Relaxed structures from a DFT study of Se on P's site next to a vacancy of In in InP (F-43m)

They can include metastable forms and reference structures, such as a clean host or a free molecule. Learned potentials proposed many of the starting structures, and made any amorphous part.

A periodic cell (In127P127Se, net moment 2 μB), relaxed in DD-r2SCAN (10.3% exact exchange):
255
Lattice="-11.784 11.784 11.784 11.784 -11.784 11.784 11.784 11.784 -11.784" pbc="T T T"
P 13.255 10.309 -10.31
In 8.837 11.78 -8.839
P 7.366 7.362 -7.363
P 10.312 10.311 -7.364
P 7.372 13.258 -7.362
In 8.839 8.835 -5.893
In 14.729 8.836 -5.894
In 5.894 11.783 -5.892
P 7.365 4.417 -4.419
P 13.253 4.421 -4.422
P 4.419 7.365 -4.419
P 10.311 7.363 -4.419
P 7.367 10.31 -4.419
P 13.258 10.307 -4.419
P 4.42 13.256 -4.419
In 11.784 2.948 -2.946
In 17.677 2.95 -2.943
In 2.944 5.893 -2.947
In 8.838 5.89 -2.947
In 14.728 5.893 -2.947
In 5.892 8.837 -2.947
In 11.785 8.836 -2.946
In 8.841 11.78 -2.942
In 5.893 14.73 -2.946
In 2.945 17.677 -2.947
P 13.258 1.475 -1.471
P 19.149 1.473 -1.472
P 4.418 4.416 -1.474
P 10.311 4.419 -1.472
P 16.202 4.42 -1.47
P 7.366 7.364 -1.474
P 13.257 7.364 -1.471
P 4.418 10.311 -1.475
P 10.316 10.31 -1.47
P 7.365 13.255 -1.474
P 4.42 16.205 -1.475
P 1.471 19.147 -1.471
In 5.895 -0.003 0.002
In 11.79 -0.003 0.002
In 17.679 -0.002 0.001
In 2.947 2.941 -0.002
In 8.841 2.944 0.001
In 14.73 2.948 0.005
In 0 5.892 -0.002
In 5.893 5.889 -0.004
In 11.785 5.892 0.002
In 2.943 8.839 -0.004
In 8.841 8.836 -0.002
In 5.891 11.783 -0.003
In 2.943 14.734 -0.004
In 8.834 14.721 0.009
P -1.471 1.472 1.477
P 4.421 1.472 1.475
P 10.313 1.469 1.474
P 16.205 1.471 1.474
P 1.474 4.417 1.471
P 7.365 4.418 1.473
P 13.254 4.418 1.478
P -1.471 7.366 1.472
P 4.418 7.364 1.468
P 10.31 7.364 1.476
P 1.471 10.315 1.468
P 7.369 10.313 1.468
P 13.26 10.305 1.479
P 4.421 13.262 1.468
P 1.47 16.204 1.471
In 5.894 -2.946 2.947
In 11.788 -2.948 2.949
In 2.949 -0.005 2.947
In 0.006 2.944 2.949
In 5.895 2.945 2.948
In 17.679 2.945 2.949
In -2.942 5.895 2.949
In 2.949 5.889 2.939
In 8.839 5.889 2.948
In 14.731 5.892 2.948
In -0.001 8.844 2.94
In 5.895 8.838 2.932
In 11.788 8.835 2.949
In 2.941 11.795 2.935
In 8.84 11.783 2.947
In -0.008 14.733 2.941
In 5.891 14.733 2.947
In 2.944 17.676 2.944
In -0.007 20.618 2.942
In 8.837 0.001 2.95
In 14.733 -0.001 2.951
In 11.779 2.946 2.952
P 7.367 -4.419 4.42
P 13.258 -4.419 4.423
P 4.423 -1.472 4.422
P 10.312 -1.473 4.419
P 16.207 -1.476 4.419
P 1.479 1.474 4.424
P 7.363 1.473 4.423
P 13.255 1.472 4.421
P -1.461 4.422 4.426
P 4.42 4.425 4.422
P 10.301 4.415 4.428
P 16.204 4.417 4.42
P 1.484 7.372 4.413
P 7.366 7.376 4.417
P 13.257 7.361 4.423
P -1.473 10.313 4.417
P 4.436 10.33 4.4
P 10.314 10.311 4.419
P 1.471 13.262 4.415
P 7.369 13.262 4.417
P -1.486 16.207 4.407
P 4.418 16.205 4.419
P 1.47 19.148 4.416
In 2.947 8.881 5.85
In 5.892 -5.891 5.893
In 11.785 -5.892 5.894
In 8.839 -2.945 5.895
In 14.729 -2.944 5.894
In 0.004 -0.003 5.894
In 5.891 0.003 5.905
In 11.777 0.004 5.897
In -2.938 2.947 5.898
In 2.984 2.925 5.904
In 14.73 2.946 5.894
In 8.817 2.954 5.91
In -5.891 5.891 5.893
In 0.008 5.921 5.896
In 5.922 5.878 5.879
In 11.783 5.889 5.894
In -2.952 8.844 5.886
In 8.849 8.837 5.893
In -0.001 11.79 5.886
In 5.895 11.798 5.892
In -2.948 14.73 5.887
In 2.943 14.734 5.891
In -0.008 17.674 5.884
P 1.412 4.341 7.316
P 7.366 -7.364 7.366
P 13.257 -7.367 7.366
P 4.419 -4.419 7.365
P 10.311 -4.419 7.367
P 7.366 -1.475 7.368
P 13.254 -1.47 7.366
P -1.466 1.472 7.37
P 4.438 1.474 7.389
P 10.302 1.478 7.368
P -4.415 4.419 7.366
P 7.336 4.412 7.394
P 13.255 4.417 7.367
P -7.364 7.365 7.365
P -1.481 7.368 7.362
P 10.311 7.362 7.368
P -4.42 10.313 7.365
P 1.484 10.317 7.358
P 7.366 10.313 7.354
P 13.257 10.307 7.369
P -7.365 13.256 7.366
P -1.471 13.258 7.364
P 4.418 13.262 7.366
P 10.31 13.254 7.366
Se 4.302 7.279 7.452
In 11.785 -8.84 8.838
In 8.838 -5.89 8.84
In 5.889 -2.943 8.842
In 11.776 -2.938 8.84
In 2.941 0.005 8.838
In 8.812 0.023 8.845
In 14.728 0.003 8.838
In 11.776 2.95 8.841
In -2.942 5.886 8.844
In 8.826 5.894 8.836
In -5.891 8.837 8.839
In 0.009 8.834 8.809
In 11.783 8.836 8.841
In -8.837 11.782 8.839
In -2.942 11.781 8.835
In 2.949 11.791 8.841
In 8.839 11.782 8.841
In -5.89 14.727 8.837
In 0.008 2.917 8.89
In 5.777 3.042 8.928
In 5.922 8.851 8.852
P 4.189 4.588 10.142
P 10.311 -7.366 10.311
P 7.365 -4.419 10.313
P 13.253 -4.416 10.309
P 4.42 -1.469 10.313
P 10.298 -1.461 10.307
P 1.494 1.466 10.343
P 7.33 1.504 10.298
P 13.254 1.476 10.31
P -1.478 4.409 10.321
P 10.3 4.419 10.311
P 7.336 7.336 10.318
P -4.415 7.364 10.311
P -7.364 10.31 10.313
P -1.461 10.304 10.308
P 4.42 10.308 10.305
P 10.301 10.302 10.315
P -10.314 13.252 10.312
P -4.415 13.253 10.312
P 1.412 7.414 10.39
In 3.027 3.011 11.719
In 5.777 5.802 11.689
In 8.841 -8.838 11.786
In 5.894 -5.89 11.787
In 2.95 -2.944 11.783
In 8.836 -2.941 11.784
In 0.008 -0.003 11.791
In 5.892 0.015 11.784
In 11.776 0.005 11.781
In 8.814 2.947 11.783
In 0.008 5.84 11.814
In -5.891 5.892 11.785
In 11.776 5.889 11.781
In -8.838 8.836 11.785
In -2.938 8.832 11.784
In 2.984 8.826 11.805
In 8.817 8.82 11.777
In 11.779 11.778 11.784
P 4.411 1.482 13.248
P 7.33 4.432 13.226
P 7.369 -7.366 13.261
P 4.419 -4.42 13.258
P 7.363 -1.47 13.255
P -1.471 1.469 13.261
P 10.303 1.478 13.252
P -4.419 4.42 13.259
P 1.494 4.387 13.264
P 4.438 7.341 13.257
P -7.364 7.365 13.258
P -1.466 7.36 13.258
P 10.302 7.363 13.253
P -4.412 10.308 13.256
P 1.479 10.307 13.256
P 7.363 10.307 13.257
In 5.891 -2.942 14.728
In 2.95 0.009 14.721
In 8.835 0.004 14.727
In 0.008 2.94 14.733
In 5.892 2.946 14.715
In -2.943 5.889 14.735
In 2.941 5.892 14.726
In 8.812 5.885 14.708
In 5.892 8.826 14.727
P 7.364 -4.419 16.201
P 4.417 -1.471 16.201
P 1.476 1.467 16.209
P 7.363 1.475 16.2
P -1.468 4.416 16.204
P 4.42 4.418 16.199
In 2.948 -2.945 17.675
In 0.004 -0.002 17.679
In 5.891 0.002 17.672
In -2.943 2.949 17.678
In 2.95 2.947 17.674
In 5.889 5.888 17.673

A periodic cell (In127P127Se, charge -1, net moment 1 μB), relaxed in DD-r2SCAN (10.3% exact exchange):
255
Lattice="-11.784 11.784 11.784 11.784 -11.784 11.784 11.784 11.784 -11.784" pbc="T T T"
In 11.782 11.78 -11.78
In 11.781 8.84 -8.838
In 8.838 11.781 -8.838
P 7.37 7.363 -7.36
P 13.257 7.368 -7.363
P 10.313 10.313 -7.363
P 7.365 13.255 -7.365
In 11.783 5.893 -5.892
In 8.841 8.84 -5.891
In 5.894 11.781 -5.893
P 7.366 4.417 -4.419
P 13.256 4.418 -4.417
P 4.42 7.364 -4.419
P 10.314 7.366 -4.416
P 7.369 10.314 -4.415
P 4.419 13.255 -4.419
In 8.853 11.796 -2.952
In 11.783 2.943 -2.945
In 17.676 2.945 -2.945
In 2.945 5.893 -2.946
In 8.839 5.892 -2.947
In 14.729 5.896 -2.946
In 5.895 8.838 -2.948
In 11.789 8.849 -2.949
In 5.897 14.732 -2.95
In 2.945 17.677 -2.946
P 1.472 1.472 -1.47
P 19.15 1.472 -1.473
P 4.418 4.416 -1.472
P 10.309 4.416 -1.47
P 16.201 4.418 -1.473
P 7.367 7.364 -1.472
P 13.256 7.368 -1.473
P 4.417 10.308 -1.474
P 10.317 10.318 -1.472
P 7.363 13.253 -1.475
P 4.42 16.203 -1.474
P 1.473 19.149 -1.468
In 5.89 0.001 0.008
In 2.943 2.947 0.008
In 8.835 2.943 0.006
In 14.729 2.943 0.001
In 0.002 5.888 0.007
In 5.894 5.889 0.001
In 11.785 5.893 -0.001
In 2.944 8.836 0
In 8.845 8.843 -0.006
In 5.892 11.783 -0.005
In 2.944 14.731 -0.003
P 1.477 -1.464 1.484
P -1.472 1.472 1.475
P 4.418 1.476 1.481
P 10.313 1.463 1.471
P 16.203 1.468 1.471
P 1.472 4.417 1.481
P 7.358 4.413 1.482
P 13.254 4.416 1.475
P -1.474 7.364 1.474
P 4.417 7.361 1.471
P 10.31 7.365 1.474
P 1.468 10.304 1.476
P 7.368 10.312 1.469
P 4.419 13.257 1.47
P 1.472 16.203 1.473
P -1.474 19.148 1.474
In 14.731 -0.009 2.945
In 11.778 2.943 2.949
In 17.678 2.942 2.946
In 8.837 5.89 2.947
In 14.731 5.892 2.944
In 5.895 8.835 2.934
In 11.79 8.843 2.938
In -2.946 11.781 2.946
In 2.943 11.785 2.938
In 8.843 11.786 2.941
In -0.004 14.729 2.944
In 5.893 14.732 2.944
In 2.943 17.678 2.947
In 5.888 -2.938 2.953
In 2.937 0.021 2.972
In 8.83 0.004 2.953
In -0.001 2.94 2.964
In 5.872 2.956 2.971
In -2.94 5.887 2.953
In 2.948 5.893 2.96
In 0.006 8.82 2.959
P 7.365 -4.417 4.419
P 4.421 -1.462 4.427
P 10.311 -1.476 4.414
P 16.206 -1.479 4.418
P 1.487 1.503 4.449
P 7.358 1.477 4.426
P 13.255 1.468 4.417
P -1.47 4.424 4.422
P 4.388 4.412 4.449
P 10.302 4.413 4.425
P 16.203 4.417 4.418
P 1.456 7.337 4.436
P 7.364 7.371 4.42
P 13.256 7.364 4.417
P -1.474 10.305 4.418
P 4.43 10.317 4.407
P 10.315 10.312 4.416
P -4.42 13.255 4.419
P 1.472 13.256 4.418
P 7.367 13.257 4.417
P -1.473 16.203 4.42
P 4.418 16.203 4.419
In 2.934 8.849 5.847
In 5.89 -5.889 5.894
In 11.781 -5.891 5.891
In 2.943 -2.935 5.896
In 8.831 -2.938 5.895
In 14.728 -2.947 5.891
In 0 0.018 5.892
In 5.865 0.035 5.919
In 11.776 0.001 5.894
In -2.931 2.94 5.891
In 14.73 2.943 5.891
In 8.813 2.956 5.912
In -5.887 5.887 5.894
In 5.908 5.868 5.876
In 11.783 5.889 5.89
In -2.943 8.824 5.891
In 8.85 8.835 5.889
In -5.891 11.781 5.89
In 0 11.778 5.889
In 5.893 11.788 5.891
In -2.946 14.726 5.89
In 2.944 14.729 5.892
In 2.848 3.043 6.017
In 0.07 5.778 5.97
P -1.473 7.335 7.334
P 7.364 -7.365 7.365
P 13.257 -7.365 7.364
P 4.418 -4.415 7.366
P 10.307 -4.417 7.364
P 1.475 -1.462 7.367
P 7.356 -1.462 7.363
P 13.253 -1.473 7.365
P -1.459 1.486 7.375
P 4.406 1.514 7.378
P 10.302 1.476 7.366
P -4.412 4.417 7.364
P 7.335 4.412 7.395
P 13.256 4.416 7.365
P -7.365 7.364 7.364
P 10.313 7.361 7.367
P -4.419 10.305 7.362
P 1.481 10.303 7.358
P 7.377 10.317 7.354
P -7.365 13.256 7.364
P -1.471 13.252 7.365
P 4.418 13.255 7.366
Se 4.323 7.289 7.46
P 1.617 4.613 7.555
In 11.786 -8.837 8.84
In 8.836 -5.89 8.841
In 5.888 -2.935 8.841
In 11.776 -2.942 8.84
In 2.942 0.033 8.842
In 8.812 0.021 8.846
In 14.728 0.001 8.837
In 11.776 2.947 8.84
In 0.091 3.018 8.751
In -2.932 5.889 8.844
In 8.824 5.893 8.836
In -5.891 8.837 8.84
In -0.009 8.807 8.791
In 11.784 8.836 8.84
In -8.838 11.785 8.84
In -2.945 11.775 8.837
In 2.946 11.777 8.838
In 8.846 11.785 8.841
In -5.891 14.727 8.838
In 5.767 3.043 8.936
In 5.937 8.849 8.85
P 4.229 4.613 10.166
P 10.311 -7.365 10.312
P 7.363 -4.416 10.31
P 13.252 -4.419 10.311
P 4.417 -1.462 10.309
P 10.3 -1.464 10.307
P 1.476 1.506 10.308
P 7.335 1.502 10.297
P 13.254 1.472 10.312
P -1.468 4.389 10.289
P 10.302 4.417 10.312
P 7.347 7.337 10.327
P -4.42 7.362 10.31
P -7.365 10.311 10.314
P -1.463 10.294 10.301
P 4.426 10.303 10.302
P 10.308 10.304 10.315
P -4.417 13.252 10.313
P 1.473 13.251 10.311
P 1.404 7.41 10.38
In 3.032 3.018 11.693
In 5.814 5.778 11.714
In 8.84 -8.839 11.788
In 5.892 -5.891 11.784
In 2.949 -2.935 11.779
In 8.838 -2.944 11.786
In 0.02 0.027 11.764
In 5.892 0.018 11.784
In 11.779 -0.004 11.786
In -2.939 2.944 11.773
In 8.82 2.94 11.784
In -0.004 5.825 11.788
In -5.891 5.893 11.786
In 11.777 5.888 11.782
In -8.841 8.842 11.791
In -2.941 8.83 11.782
In 2.992 8.807 11.792
In 8.824 8.82 11.778
In 0.003 11.769 11.78
In 5.895 11.778 11.784
P 4.409 1.486 13.243
P -1.466 7.353 13.249
P 1.483 10.294 13.247
P 7.364 -7.365 13.257
P 4.416 -4.418 13.254
P 1.471 -1.466 13.251
P 7.362 -1.471 13.254
P -1.471 1.472 13.255
P 10.309 1.472 13.255
P -4.417 4.416 13.254
P 1.495 4.389 13.252
P 7.362 4.423 13.254
P 4.45 7.335 13.257
P -7.365 7.367 13.261
P -4.415 10.308 13.257
P 7.365 10.305 13.258
In 5.89 -2.944 14.727
In 2.952 0.011 14.715
In 0.011 2.944 14.722
In 5.893 2.94 14.715
In -2.946 5.89 14.729
In 2.94 5.889 14.715
In 8.831 5.887 14.724
In 0.002 8.83 14.725
In 5.892 8.824 14.727
P 7.359 -4.421 16.198
P 4.415 -1.47 16.199
P 1.475 1.47 16.204
P -1.47 4.416 16.2
P 4.42 4.417 16.196
P 1.473 7.362 16.203
In 2.948 -2.946 17.673
In 0.005 -0.001 17.675
In -2.944 2.948 17.675
In 2.949 2.948 17.67
In 5.89 5.887 17.671
P -1.47 1.473 19.149
P 1.474 -1.476 19.151

A periodic cell (In127P127Se, charge -2), relaxed in DD-r2SCAN (10.3% exact exchange):
255
Lattice="-11.784 11.784 11.784 11.784 -11.784 11.784 11.784 11.784 -11.784" pbc="T T T"
In 11.786 8.838 -8.839
P 10.311 10.311 -7.365
P 7.365 13.256 -7.362
In 11.786 5.891 -5.892
In 8.833 8.839 -5.891
In 14.724 8.837 -5.893
P 7.363 4.418 -4.42
P 10.311 7.365 -4.418
P 7.368 10.315 -4.415
P 4.42 13.256 -4.418
In 5.886 8.838 -2.951
In 8.836 5.891 -2.945
In 14.728 5.89 -2.945
In 11.778 8.845 -2.94
In 8.83 11.8 -2.93
In 5.893 14.726 -2.928
In 2.961 17.668 -2.937
P 4.418 4.42 -1.476
P 10.312 4.416 -1.474
P 16.209 4.415 -1.48
P 7.365 7.367 -1.474
P 13.256 7.366 -1.472
P 4.42 10.312 -1.474
P 10.313 10.319 -1.468
P 1.475 13.256 -1.474
P 7.379 13.275 -1.455
P 4.432 16.213 -1.463
P 1.478 19.148 -1.472
In 2.949 2.94 -0.003
In 8.842 2.936 0.002
In 14.733 2.942 -0.005
In 5.891 5.891 -0.002
In 11.782 5.892 0.002
In 2.944 8.838 -0.006
In 8.834 8.849 0.002
In 5.893 11.802 -0.004
In 2.968 14.726 -0.004
In 0.009 17.672 0.002
P 19.147 -1.474 1.472
P -1.472 1.472 1.47
P 4.425 1.466 1.469
P 10.311 1.46 1.472
P 16.202 1.47 1.474
P 1.474 4.417 1.47
P 7.366 4.417 1.472
P 13.258 4.416 1.472
P -1.472 7.363 1.472
P 4.419 7.367 1.472
P 10.31 7.368 1.473
P 1.475 10.311 1.474
P 7.367 10.322 1.474
P -1.471 13.256 1.472
P 4.432 13.267 1.483
P 1.485 16.202 1.472
P -1.472 19.147 1.472
In 5.999 14.803 2.843
In 2.944 0.001 2.945
In 8.836 -0.024 2.948
In 14.72 -0.016 2.939
In 20.62 0 2.945
In -0.002 2.948 2.946
In 5.891 2.943 2.945
In 11.782 2.936 2.942
In 17.675 2.943 2.946
In -2.946 5.892 2.948
In 2.945 5.894 2.945
In 8.838 5.894 2.946
In 14.729 5.891 2.948
In 0.002 8.838 2.946
In 5.896 8.849 2.941
In 11.781 8.849 2.95
In -2.945 11.784 2.948
In 2.961 11.793 2.939
In 8.841 11.822 2.943
In 0.009 14.731 2.942
In 2.969 17.677 2.948
P 19.145 -4.42 4.419
P 4.416 -1.471 4.424
P 10.325 -1.5 4.392
P 16.198 -1.479 4.421
P 1.472 1.473 4.42
P 7.368 1.471 4.416
P 13.256 1.467 4.418
P -1.474 4.419 4.423
P 4.418 4.418 4.419
P 10.312 4.417 4.417
P 16.203 4.418 4.421
P -4.419 7.364 4.422
P 1.473 7.364 4.422
P 7.365 7.368 4.419
P 13.257 7.367 4.419
P -1.473 10.31 4.421
P 4.424 10.316 4.421
P 10.31 10.322 4.417
P 1.478 13.257 4.418
P 7.371 13.287 4.413
P -1.472 16.201 4.417
P 4.445 16.188 4.392
P 1.474 19.145 4.416
In 14.702 -2.971 5.868
In 8.864 -2.928 5.91
In -0.006 0.006 5.899
In 5.892 0.005 5.891
In 11.775 -0.023 5.873
In 17.67 -0.006 5.892
In -2.95 2.948 5.904
In 8.838 2.943 5.892
In 14.728 2.939 5.893
In 2.94 2.951 5.899
In -5.888 5.887 5.903
In -0.003 5.895 5.904
In 5.89 5.896 5.893
In 11.786 5.891 5.892
In -2.942 8.834 5.903
In 2.951 8.843 5.892
In 8.842 8.849 5.888
In -5.892 11.778 5.897
In 0.006 11.785 5.893
In 5.916 11.811 5.868
In -2.946 14.727 5.892
In 2.969 14.739 5.873
In 5.873 17.649 5.91
P 10.325 -4.447 7.338
P 4.416 -4.415 7.368
P 16.198 -4.417 7.36
P 1.472 -1.471 7.367
P 7.36 -1.471 7.368
P 13.255 -1.48 7.359
P -1.472 1.478 7.374
P 4.417 1.474 7.367
P 10.314 1.466 7.359
P -4.417 4.419 7.376
P 1.467 4.417 7.374
P 7.364 4.418 7.366
P 13.259 4.42 7.366
P -7.36 7.367 7.37
P -1.474 7.362 7.376
P 4.415 7.362 7.369
P 10.311 7.367 7.364
P -4.422 10.305 7.37
P 1.473 10.309 7.366
P 7.362 10.316 7.36
P -1.475 13.254 7.366
P 4.425 13.259 7.359
P 1.479 16.199 7.359
In 8.836 -5.891 8.815
In 14.72 -5.9 8.823
In 11.775 -2.965 8.815
In 5.892 -2.947 8.843
In 2.937 0.008 8.847
In 8.839 0.001 8.839
In 14.726 -0.007 8.832
In 11.787 2.94 8.834
In 5.885 2.951 8.844
In 8.839 5.894 8.839
In 5.892 8.843 8.833
In 11.79 8.838 8.839
In -8.832 11.777 8.842
In -2.939 11.768 8.847
In 2.952 11.787 8.832
In 8.845 11.793 8.823
In -5.893 14.723 8.839
In 0.005 14.726 8.834
In 5.911 14.739 8.815
In -0.023 2.968 8.871
In -2.943 5.889 8.876
In 2.929 5.9 8.854
In -5.868 8.813 8.865
In 0.004 8.837 8.856
P 10.311 -7.366 10.299
P 7.368 -4.423 10.31
P 13.256 -4.42 10.306
P 4.417 -1.471 10.312
P 10.314 -1.48 10.304
P 1.468 1.477 10.316
P 7.363 1.473 10.312
P -1.478 4.423 10.347
P 4.41 4.417 10.316
P 10.313 4.417 10.31
P -4.413 7.358 10.342
P 1.454 7.351 10.329
P 7.362 7.364 10.31
P -7.359 10.304 10.313
P -1.484 10.298 10.321
P 4.417 10.309 10.31
P 10.309 10.311 10.308
P -4.418 13.251 10.312
P 1.473 13.254 10.31
P 7.366 13.257 10.306
In 8.842 -8.837 11.774
In 5.891 -5.893 11.781
In 11.782 -5.897 11.774
In 2.94 -2.939 11.79
In 8.838 -2.946 11.781
In -0.023 0.033 11.807
In 5.885 0.006 11.79
In 11.787 -0.004 11.779
In 8.837 2.947 11.786
In 2.913 2.968 11.807
In 5.88 5.895 11.786
In -8.815 8.819 11.793
In 2.928 8.837 11.78
In 8.838 8.838 11.782
In -11.779 11.78 11.781
In -5.873 11.761 11.793
In 0.003 11.761 11.78
In 5.891 11.785 11.778
In -3.025 3.038 11.877
In -5.785 5.788 11.857
In -0.093 5.971 11.877
In -2.843 8.73 11.857
P -7.339 7.337 13.243
P -4.392 10.284 13.243
P 7.366 -7.367 13.256
P 4.418 -4.419 13.257
P 1.467 -1.465 13.255
P 7.364 -1.473 13.257
P -1.478 1.508 13.262
P 4.41 1.478 13.255
P 1.437 4.423 13.262
P 7.361 4.419 13.257
P 4.408 7.362 13.258
P -10.305 10.304 13.253
P 1.462 10.298 13.267
P -4.248 4.588 13.426
P -1.643 7.194 13.427
In -0.074 8.73 14.627
In 5.89 -2.945 14.734
In 2.929 0.016 14.738
In 5.88 2.948 14.734
In 2.908 5.888 14.727
In 8.836 5.892 14.73
In 5.88 8.833 14.725
In -5.91 8.856 14.704
In -0.093 3.038 14.809
P -1.643 4.588 16.032
Se -4.335 7.28 16.119
P 4.415 -1.469 16.2
P 1.454 1.491 16.189
P 7.362 1.472 16.203
P 4.408 4.419 16.201
P 1.442 7.358 16.197
In -2.843 3.019 17.569
In -0.074 5.788 17.569
In 2.951 -2.946 17.681
In 0.004 0.018 17.675
In 2.928 2.942 17.675
In 5.88 5.887 17.672
P 1.473 -1.472 19.148
P -1.484 1.483 19.136
P 4.417 1.472 19.148
P -4.392 4.404 19.122
P 1.462 4.429 19.136
In 0.003 2.942 20.6
P 1.473 1.472 22.092
